First-principles data

Crystal & Theory & Remark & VBM vs. vacuum [eV] & Absolute CBM position (vacuum level at 0) [eV] \\
\hline
α-cristobalite SiO2(101) with 4.9 single silanols per nm² & r²SCAN+rVV10 & a thin slab's edges, which may be those of its other face & -8.31 & -1.59 \\